{"compound": "monoclinic NbTaAs2P2", "space_group": "Cm, No. 8", "method": "DFT-LDA", "D(E) averaged from about 0.4 eV below to about 0.4 eV above EF [states/eV per atom]": 0.134}